First-principles data

Calculations on a-GeAsS (atomic ratio Ge:As:S = 27:34:39) with r2SCAN (remark: a learned potential made the glass) yield a dielectric constant κ (static) of 12.0.

Calculations on amorphous B37Si27Ba18P18 oxide with r2SCAN (remark: a learned potential made the glass) yield a dielectric constant κ (static) of 6.14.

With r2SCAN+rVV10, we obtain for amorphous Si42Al30La28 oxynitride with 35% N (remark: a learned potential made the glass) a mass per unit volume of 4.177 g/cm^3, a modulus of elasticity in tension of 125 GPa, an average cation coordination of 4.90, an average nearest-neighbor bond length of 2.068 Å and a formation energy relative to the pure elements of -2.60 eV per atom.

With HSE06, we obtain for a-SiAsSe (atomic ratio Si:As:Se = 11.5:34:54.5) (remark: a learned potential made the glass) a calculated E_gap (excl. tail states) of 2.42 eV.

Calculations on a-Si–B–Ba–O–N (25 at.% Si, 10.2 at.% B, 2.7 at.% Ba, 50.3 at.% O and 11.8 at.% N) with r2SCAN+rVV10 (remark: a learned potential made the glass) yield a mass per unit volume of 2.558 g/cm^3, a modulus of elasticity in tension of 69.7 GPa, an average cation coordination of 3.96, an average nearest-neighbor bond length of 1.762 Å and a formation energy relative to the pure elements of -2.48 eV per atom.

Calculations on a-Si–La–O–N (34.3 at.% Si, 6 at.% La, 23.9 at.% O and 35.8 at.% N) with r2SCAN (remark: a learned potential made the glass) yield a dielectric constant κ (static) of 10.4.

With r2SCAN+rVV10, we obtain for a-Ta21.4Hf4.2Zr4.2O70.2 (remark: a learned potential made the glass) a mass per unit volume of 7.710 g/cm^3, a modulus of elasticity in tension of 117 GPa, an average cation coordination of 5.99, an average nearest-neighbor bond length of 2.018 Å and a formation energy relative to the pure elements of -3.19 eV per atom.

Calculations on a-Zn21.5Sn17.4Mg2.5O58.7 with r2SCAN (remark: a learned potential made the glass) yield a dielectric constant κ (static) of 14.3.

Calculations on amorphous Si33H28N28C11 at 2.465 g/cm³ with r2SCAN with HSE06's shift (remark: a learned potential made the glass; this method failed a lab check: refractive index) yield a real part of the refractive index at 633 nm of 2.116.

With r2SCAN, we obtain for a-SiB:H (11 at.% Si, 56 at.% B and 33 at.% H, 1.923 g/cm3) (remark: a learned potential made the glass) a dielectric constant κ (static) of 9.57.

Calculations on a-Zr–Al–O–N (24.9 at.% Zr, 12.8 at.% Al, 48.6 at.% O and 13.7 at.% N) with r2SCAN (remark: a learned potential made the glass) yield a dielectric constant κ (static) of 19.7.

Calculations on amorphous Y79Al21 oxynitride with 7% N with r2SCAN+rVV10 (remark: a learned potential made the glass) yield a mass per unit volume of 4.818 g/cm^3, a modulus of elasticity in tension of 117 GPa, an average cation coordination of 5.74, an average nearest-neighbor bond length of 2.225 Å and a formation energy relative to the pure elements of -3.54 eV per atom.

With r2SCAN with HSE06's shift, we obtain for a-Ta15.1Ti11.2Nb3.9O69.8 (remark: a learned potential made the glass) a calculated Tauc band gap of 4.21 eV and a real part of the refractive index at 633 nm of 2.228.

Calculations on a-Si–Mg–O–N (30.7 at.% Si, 9.7 at.% Mg, 37 at.% O and 22.7 at.% N) with r2SCAN with HSE06's shift (remark: a learned potential made the glass) yield a calculated Tauc band gap of 5.21 eV and a real part of the refractive index at 633 nm of 1.737.

With r2SCAN+rVV10, we obtain for a-Si–B–O–N (27.4 at.% Si, 14.1 at.% B, 24 at.% O and 34.6 at.% N) (remark: a learned potential made the glass) a mass per unit volume of 2.568 g/cm^3, a modulus of elasticity in tension of 151 GPa, an average cation coordination of 3.66, an average nearest-neighbor bond length of 1.628 Å and a formation energy relative to the pure elements of -1.65 eV per atom.

Calculations on a-Si–Zr–B–O–N (24.9 at.% Si, 7.5 at.% Zr, 3.2 at.% B, 54.1 at.% O and 10.3 at.% N) with r2SCAN with HSE06's shift (remark: a learned potential made the glass) yield a calculated Tauc band gap of 4.39 eV and a real part of the refractive index at 633 nm of 1.711.

Calculations on a-GeSiSbTe (atomic ratio Ge:Si:Sb:Te = 25:7:20:48) with r2SCAN (remark: a learned potential made the glass) yield a dielectric constant κ (static) of 30.3.

Calculations on a-Ga27.2Zn13.8Mg2.2O56.8 with r2SCAN+rVV10 (remark: a learned potential made the glass) yield a mass per unit volume of 5.131 g/cm^3, a modulus of elasticity in tension of 101 GPa, an average cation coordination of 4.36, an average nearest-neighbor bond length of 1.920 Å and a formation energy relative to the pure elements of -1.92 eV per atom.

With r2SCAN+rVV10, we obtain for a-Al–Zr–O–N (37.8 at.% Al, 5.7 at.% Zr, 33.3 at.% O and 23.2 at.% N) (remark: a learned potential made the glass) a mass per unit volume of 3.523 g/cm^3, a modulus of elasticity in tension of 176 GPa, an average cation coordination of 4.46, an average nearest-neighbor bond length of 1.901 Å and a formation energy relative to the pure elements of -2.43 eV per atom.

Calculations on amorphous Fe71Hf14Co9Si6 with r2SCAN (remark: a learned potential made the glass) yield a mass per unit volume of 9.077 g/cm^3, an average number of nearest neighbors per atom of 12.6, an average nearest-neighbor bond length of 2.659 Å and a formation energy relative to the pure elements of -0.0212 eV per atom.

Calculations on a-Hf–Zr–Al–Si–O–N (26.6 at.% Hf, 6.6 at.% Zr, 3.9 at.% Al, 2 at.% Si, 30.5 at.% O and 30.5 at.% N) with r2SCAN (remark: a learned potential made the glass) yield a dielectric constant κ (static) of 23.4.

Calculations on amorphous As41Ge5S46.4Te7.6 with a learned potential yield a density (d) of 3.432 g/cm^3, a number density n of 35.10 atoms/nm³ and an average number of nearest neighbors per atom of 2.524.

With r2SCAN+rVV10, we obtain for amorphous Ge8In7Se67Te18 (remark: a learned potential made the glass) a mass per unit volume of 4.780 g/cm^3, a modulus of elasticity in tension of 17.1 GPa, an average number of nearest neighbors per atom of 2.44, an average nearest-neighbor bond length of 2.512 Å and a formation energy relative to the pure elements of -0.0891 eV per atom.

With r2SCAN, we obtain for amorphous Ge29Sn8Se42S21 (remark: a learned potential made the glass) a dielectric constant κ (static) of 10.5.

With r2SCAN+rVV10, we obtain for a-In15.8Ge8.4Sn8.1W2.8O65 (remark: a learned potential made the glass) a mass per unit volume of 6.203 g/cm^3, a modulus of elasticity in tension of 91.6 GPa, an average cation coordination of 5.44, an average nearest-neighbor bond length of 2.041 Å and a formation energy relative to the pure elements of -1.82 eV per atom.

With r2SCAN, we obtain for amorphous In94Mg6 oxide (remark: a learned potential made the glass) a dielectric constant κ (static) of 15.0.

With r2SCAN with HSE06's shift, we obtain for a-GeSbTeSe (atomic ratio Ge:Sb:Te:Se = 6:42:20:32) (remark: a learned potential made the glass; this method failed a lab check: Tauc gap, between like materials) a calculated Tauc band gap of 0.777 eV.

Calculations on a-Ta17.2La12.4Ti2.9O67.5 with r2SCAN (remark: a learned potential made the glass) yield a dielectric constant κ (static) of 20.5.

Calculations on amorphous Ta77Ti17Nb6 oxide with r2SCAN (remark: a learned potential made the glass) yield a dielectric constant κ (static) of 18.7.

Calculations on a-GeSbSe (atomic ratio Ge:Sb:Se = 15:35:50) with r2SCAN (remark: a learned potential made the glass) yield a dielectric constant κ (static) of 28.4.

With r2SCAN+rVV10, we obtain for a-Sn20.5In15.4O64.1 (remark: a learned potential made the glass) a mass per unit volume of 6.646 g/cm^3, a modulus of elasticity in tension of 120 GPa, an average cation coordination of 5.73, an average nearest-neighbor bond length of 2.101 Å and a formation energy relative to the pure elements of -1.76 eV per atom.

With r2SCAN+rVV10, we obtain for amorphous Hf71Al29 oxynitride with 33% N (remark: a learned potential made the glass) a mass per unit volume of 8.414 g/cm^3, a modulus of elasticity in tension of 165 GPa, an average cation coordination of 5.60, an average nearest-neighbor bond length of 2.063 Å and a formation energy relative to the pure elements of -2.88 eV per atom.